the reaction MoH2(Cp)* → MoH(Cp)* + H* on Mo/N-terminated β-Mo2N(001) | RPBE//rev-vdW-DF2 | activation energy from the adsorbed reactant 0.46 eV
an isolated pair of neutral Ga and Pt atoms, lowest electronic state found, head-on collision, by centre-of-mass energy | scalar-relativistic LDA (remark: not checked against measurements; lacks spin-orbit coupling, which matters here) | classical turning point at 1 eV 1.698 angstrom | classical turning point at 3 eV 1.649 angstrom | classical turning point at 10 eV 1.532 angstrom | classical turning point at 30 eV 1.360 angstrom | classical turning point at 100 eV 1.125 angstrom
the reaction Ta(CO)4* → Ta(CO)3* + CO* on N-terminated ε-TaN(10-11) | harmonic transition-state theory on optB88-vdW//rev-vdW-DF2 (remark: the same calculation in rev-vdW-DF2 missed its lab check on barriers) | log10(kf/s⁻¹) at 200 °C 8.6 | log10(kf/s⁻¹) at 300 °C 9.2 | log10(kf/s⁻¹) at 400 °C 9.7 | log10(k_rev/s⁻¹) at 300 °C, per site at unit coverages 5.8
low-cristobalite SiO2 (101) facet terminated by single silanols at 4.9/nm², N atom (in C2H9N2Si; bonded to 2 H and N; accepting an H bond from O, donating an H bond to O) of the adsorbed product of the step O-SiMe2(NMe2)* + N2H4 → O-SiMe2(NHNH2)* + HNMe2 (earlier: SiMe2(NMe2)2 binds at O-H and loses NMe2 as HNMe2), coverage 0.61 per nm² | r2SCAN on r2SCAN+rVV10 geometries (remark: the product may have lower forms) | N Bader charge (ground state) -0.82 e | QTAIM charge of N in the presence of the core hole, including the hole's charge -0.95 e | Bader electrons gained by the adsorbate upon core-hole creation (overestimates the charge transfer) 0.12
diamond cubic Si (space group #227), substitutional niobium, charge 0, spin 1/2, about D2d symmetry, nucleus: Si with 4 Si at 2.34 to 2.36 Å, 3.88 Å from the atom with the most spin, mean of 8 alike | PBEsol on HSE06 geometries (remark: the isotropic part lacks core polarization) | ²⁹Si a_iso -34.8 MHz | anisotropic HF interaction constant b for ²⁹Si (defined by A∥ = a + 2b) -1.06 MHz
C (space group #227), interstitial fluorine diffusion, path: the lowest for long-range travel, charge +1 | DFT-PBEsol (remark: a change of spin could lower the barrier; the same calculation in r2SCAN missed its lab check) | migration volume (positive if pressure raises the barrier) 1.5 Å³ | biaxial strain sensitivity of the activation energy for migration, (001) plane, tension positive, signed minimum over orientations -159 meV/% | rate of change of the diffusion barrier with equibiaxial tensile strain in the (001) plane, highest value over orientations 90 meV/% | lower limit over orientations of the slope of hopping barrier versus tensile strain, uniaxial loading along [110] -94 meV/% | highest change in migration barrier per unit tensile strain over all orientations, uniaxial stress along [110] 184 meV/%
HfO2 (space group #29), interstitial fluorine atom | DFT-r2SCAN | QTAIM charge of the F atom with the defect in the +1 charge state -0.78 e | QTAIM charge of the F atom with the defect in the -1 charge state -0.80 e
OH adsorbed on hydroxylated β-Ga2O3(010), with 5.8 terminal OH and 5.8 bridging OH per nm², coverage 0.73 per nm², intact | r2SCAN+rVV10 (remark: not checked against measurements) | adsorption energy (negative if bound) -1.10 eV
aqueous oxidation of the Si-P bond of SiH2(OH)-PH2 (a cluster model of phosphorus-doped silicon) by peracetic acid, 3 further explicit waters, etchant at 1 mol/L, multistep oxidation | LC-ωPBE-D3(BJ)/SMD//B3LYP-D4 (remark: this method missed its lab check; the change with temperature is unreliable; B3LYP-D4 and ωB97M-V disagree, so the saddle may be misplaced) | log10 of the Eyring rate constant per bond (s⁻¹) at 80 °C and 1 M etchant -4.8
bare Cu(111), reaction [C5H4N]* + Ru(dmbd)(CO)3 → [C5H4N]Ru(dmbd)(CO)2* + CO (Ru(dmbd)(CO)3 = tricarbonyl(2,3-dimethylbutadiene)ruthenium) at a full inhibitor layer of pyridine (bound by pyridine → C5H4N* + ½ H2; 4.7 per nm²), less one molecule per cell,, 1.48 nm² cell | optB88-vdW//r2SCAN+rVV10 (remark: not checked against measurements; from a constrained structure, not a true saddle) | saddle-point energy relative to the isolated reactants 2.74 eV | energy barrier with respect to the adsorbed state 3.83 eV
oxygen-vacancy–hydrogen complex near the interface of an amorphous Al2O3 film on amorphous InGaZnO4, 6.4 Å into the amorphous InGaZnO4 from interface 1 | DFT-HSE06 (remark: one site in one model; the passivant doesn't stay bonded at the defect) | M_tot (spin) for charge state +3 0.00 μ_B | shortest interatomic distance from the H atom to a bonded neighbour, O, charge state +3 0.977 angstrom | IAO charge of the H atom, charge state +3 0.39 e
the gas-phase dissociative ionization e⁻ + BFBr2 → BFBr⁺ + Br + 2 e⁻ | CCSD(T)//ωB97X-D3(BJ) (remark: not checked against measurements) | thermodynamic threshold (T = 0 K) 11.96 eV
amorphous In-Ga-Zn oxide (In:Ga:Zn = 3:1:2), In atom (bonded to 5 O; to 6 O without the defect; 3.60 Å from the defect) at an O vacancy holding one H (charge -1; as H on metal; the missing O was bonded to 1 In, 1 Ga and 2 Zn; nearest metals Zn at 1.9 Å, Ga at 1.9 Å, Zn at 2.4 Å, In at 3.2 Å and Ga at 3.4 Å) | DFT-r2SCAN (remark: not checked against measurements; a learned potential made the glass; it may ionize in a larger cell; metals trap two of the electrons, and in HSE06 such forms are almost never as stable as charge +1; without the cell's charged background, about 0.2 eV higher per unit of positive charge; with the core hole its sign may differ) | initial-state In 1s core-level binding energy shift relative to the In average in the defect-free film -0.19 eV | ΔEB(In 1s, initial state) with respect to the same site in the defect-free cell -0.19 eV
[Zn(NH3)5]²⁺(aq) + NH3(aq) ⇌ [Zn(NH3)6]²⁺(aq) | PBE0-D3(BJ)/SMD//B3LYP-D4 with 12 explicit outer waters (remark: the same calculation in ωB97M-V/SMD missed its lab check; the method's mean absolute error on like measurements is 2.2 log units) | log₁₀ K_bind (25 °C) -2.6
the reaction CH3CH(C)NCHCNCCH2* + O* → CH3CH(C)NCHCNCCH* + OH* on Ni(111) | harmonic transition-state theory on optB88-vdW//rev-vdW-DF2 (remark: the same calculation in rev-vdW-DF2 missed its lab check on barriers) | common logarithm of the rate constant of the forward reaction in s⁻¹ per site, at 200 °C and unit coverages 3.9 | common logarithm of the rate constant of the forward reaction in s⁻¹ per site, at 300 °C and unit coverages 5.6 | common logarithm of the rate constant of the forward reaction in s⁻¹ per site, at 400 °C and unit coverages 6.8 | log10(k_rev/s⁻¹) at 300 °C, per site at unit coverages 5.7
decomposition of chemisorbed or physisorbed SiCl3 to surface-bound SiCl2 and Cl on Ni/Si-terminated NiSi(111) | optB88-vdW//rev-vdW-DF2 (remark: the same calculation in rev-vdW-DF2 missed its lab check) | activation energy from the adsorbed reactant 0.21 eV
gaseous BBr3⁺, doublet, cation of: boron tribromide | ωB97X-D3(BJ) | shortest centre–ligand B–Br bond distance 1.816 angstrom | longest center-to-ligand B–Br distance 1.916 angstrom | minimum Br-B-Br angle 96 degrees | θ_max(Br–B–Br) 132 degrees
host Hf-O bond close to the interface of an amorphous HfO2 film on amorphous In2O3, 1.5 Å into the amorphous HfO2 from interface 2, total charge 0, reaction: among the atoms of Hf-O + H2, a step that breaks In-O, In-O, In-O, In-O, In-O, O-Hf and H-H and forms In-O, In-O, In-O, In-O, In-O, In-O, In-O, O-H and O-H | r2SCAN+rVV10 (remark: one path at one site in one model; a more direct path may be much lower; an end point may not be fully relaxed; may include a change elsewhere in the stack; more than one step, with one saddle converged; not checked against measurements) | activation energy of the forward reaction 0.95 eV
ML WS2 atop polar ML CuBiP2S6, 2×2 on 1×1 cells, the polar layer strained to fit, as the polar layer's dipole switches from away from WS2 to toward it | optB86b-vdW (remark: not checked against measurements) | area-normalized energy change -1.13 meV/Å² | change in the electric potential rise from the lower to the upper vacuum region 0.535 V | CBO change (WS2 minus polar layer) -0.247 eV | change in the mean on-site electrostatic potential of WS2 referenced to that of the polar layer 0.272 V
gas-phase reaction Ti(iBu)(NMe2)3 → TiH(NMe2)3 + Me2C=CH2 | transition-state theory on r2SCAN-D4//PBE0-D3(BJ) (remark: not checked against measurements) | log10 k_uni (s⁻¹) in the high-pressure limit at 200 °C -1.9 | log10 k_uni (s⁻¹) in the high-pressure limit at 300 °C 0.7 | log10 k_uni (s⁻¹) in the high-pressure limit at 400 °C 2.6
lanthanum- and aluminum-doped Pca2_1 HfO2 with the two dopants on 3.12% and 3.12% of the cation sites respectively and 1.56% of the O sites vacant for charge compensation, stress-free, one quasi-random Hf30LaAlO63 cell, single domain, axis 1 the long one and 3 along the polarization as counted from fluorite | DFT (LDA) (remark: not checked against measurements) | piezoelectric coefficient e33 -1.75 C m⁻² | piezoelectric coefficient e31 -1.22 C m⁻² | piezoelectric coefficient e32 -1.53 C m⁻² | piezoelectric coefficient e15 -0.17 C m⁻² | piezoelectric coefficient e24 0.52 C m⁻²
amorphous mixed oxide of indium, gallium and zinc in the atomic proportions 10:1:1, O atom (neighbours Ga at 1.86 Å (which has 4 O), In at 2.05 Å (5 O), In at 2.28 Å (6 O), In at 2.57 Å (6 O); 2.08 Å from the defect) at an O vacancy (charge +2; the missing O was bonded to 2 In and 1 Ga; nearest metals In at 2.0 Å, In at 2.2 Å, Ga at 2.3 Å, In at 3.6 Å and Zn at 3.8 Å), 1 eV broadening, energy scale calibrated to ZnO's measured peak | LAK with a full core hole on r2SCAN geometries (remark: not checked against measurements; a learned potential made the glass; includes a lasting rearrangement of the glass) | peak absorption cross section at the oxygen K edge (1st peak out of 3) 0.95 Mb | O K-edge XAS peak cross-section (peak 2 of 3) 0.69 Mb | σ_peak (O K-edge XAS, peak 3 of 3) 0.39 Mb
H-covered 3C-SiC(001)-2×1, band of the bend of SiH bonded to two C and Si (the lower in wavenumber of 2 such; one mode per cell) at the reacting site after the step CH3(g) + H* → CH4(g) (at a surface Si atom), 1.5 nm² cell | r2SCAN+rVV10 (remark: the product may have lower forms; less sure, as it couples to atoms that were held) | vibrational frequency in the harmonic approximation 653 1/cm | vibrational wavenumber in the harmonic approximation with hydrogen exchanged for deuterium 498 1/cm
vacancy-compensated Y-doped ZrO2 (monoclinic, P21/c) with 18.8% Y on cation sites and 4.69% vacancies on O sites, stress-free, one quasi-random Zr26Y6O61 cell | DFT-r2SCAN | tr(ε^S)/3 (static, relative) 19.1 | direction-averaged optical permittivity 4.58 | smallest principal component of the clamped static dielectric tensor 16.9 | middle principal static relative permittivity at fixed strain 19.7 | maximum principal value of the clamped static dielectric tensor (constant strain) 20.8